Computed values

## bixbyite In2O3 (space group Ia-3), Ru on In's site, on the In site with 6 O neighbours at a mean 2.18 Å, net spin 3 μB at charge +2 and 2 μB at charge +1
HSE06 + one-dimensional multiphonon theory results
remark: the host also self-traps holes; the repulsion is overstated; such values missed their lab check badly, and real capture can be far faster
hole-capture cross section of the +1 charge state at 300 K, direct multiphonon process: 1.5e-22 cm²
hole-capture cross section of the +1 charge state at 150 K, direct multiphonon process: 1.8e-24 cm²
hole-capture cross section of the +1 charge state at 450 K, direct multiphonon process: 1.6e-21 cm²
hole trapping coefficient at 300 K via direct multiphonon emission, trap charge state +1 prior to capture: 7.9e-16 cm³/s
activation energy of the hole capture cross section near 300 K for charge state +1: 0.16 eV

## reaction Rh(C2H4)2(acac)* → Rh(CH3C(O)CHC(CH2)O)(C2H4)2* + H* on Rh(111) precovered with 10.2 H per nm², 1.57 nm² cell, acac: acetylacetonate
RPBE//rev-vdW-DF2 results
remark: the reactant is unbound in this method, so this means little
intrinsic activation energy of the surface step, from the adsorbed reactant: 0.62 eV

## Y-Ta co-doped m-HfO₂ (P21/c), 6.25 cat% Y and 6.25 cat% Ta, Hf₂₈Y₂Ta₂O₆₄ SQS supercell, one configuration, matched to the polar phase's (001) plane at -2% biaxial strain, own lowest-energy orientation
DFT-LDA results
remark: not checked against measurements
ΔE vs. polar Pca21 film: -32.0 meV per formula unit

## θ-aluminium oxide, oxygen monovacancy, 3-fold Al-coordinated O site, mean distance 1.79 Å, total magnetic moment 1 μB for q = +1 and 0 μB for q = 0, metastable configuration for q = +1
HISS + one-dimensional multiphonon theory with HSE06 coupling results
remark: one charge is never the lowest (negative U); other routes probably dominate; such values missed their lab check badly, and real capture can be far faster
direct NMP electron capture cross section, 300 K, charge state +1: 5.8e-22 cm²